{"formula": "Lu3InTe5", "sg": "P2_1/m, No. 11", "xc": "r2SCAN+rVV10", "volume [Å³/atom]": 32.5}